Computed values

[optB88-vdW] SnBi3Sb6 in R3m: magnetic moment = 0.00 μB/atom
[GGA-PBEsol] Hf3Ti2SnB8 in P-6m2: phonon-limited resistivity at 300 K along the best direction = 8.26 μΩ cm, ratio of the highest to the lowest resistivity by direction = 2.11, phonon-limited resistivity at 77 K by Ziman's formula = 1.05 μΩ cm, rise of the phonon-limited resistivity with temperature at 300 K = 0.447 % per K, Drude lifetime of the electrons at 300 K = 35.2 fs, plasma energy in PBEsol = 3.73 eV
[Meep, on r2SCAN] ScMgRuB6 in Pbam: wire-grid extinction ratio at 248 nm = 28.9 dB, wire-grid transmittance at 248 nm = 44 %
[r2SCAN+U] FeAlO3(11-20) slab in R3c: surface energy = 1.82 J/m2
[r²SCAN] K2GeH2(100) slab in P2_1/m: ionization potential = 2.34 eV
[r²SCAN] Nb4O3N in Pm-3m: largest atomic moment = 0.91 μB, magnetisation = 0.01 T, size of the spin polarisation at Fermi level = 25 %, lead of parallel spins over the best other order = 102 meV per magnetic atom
[r2SCAN+rVV10] Th2ZrS6 in P-62m: density = 6.69 g/cm³, energy above competing phases = 52 meV/atom, cohesive energy = 6.23 eV/atom
[r²SCAN] NbV2O7 in Pa-3: shear modulus = 36 GPa, Young's modulus = 95 GPa
[linear response in PBEsol] Th2CN in R-3m: electron-phonon coupling λ = 0.50
[anisotropic Eliashberg theory in r2SCAN] LiCuBe6Al in I4_1md: superconducting temperature by anisotropic Eliashberg theory in r2SCAN = 0.8 K
[r²SCAN] Be2Ge5N8 in P2_1/m: bulk modulus = 170 GPa
[r²SCAN] Ca3IrO6 in R-3: largest atomic moment = 1.21 μB, magnetisation = 0.00 T, lead of parallel spins over the best other order = -23 meV per magnetic atom